Computed values

Sr$_2$Sn$_4$TeS$_5$ in C2, #5 | PBEsol (remark: doubtful: the cell and its end members may not have kept one structure) | mixing enthalpy with respect to Immm SrSn$_2$Te$_3$ and Immm SrSn$_2$S$_3$ 22.93 meV per atom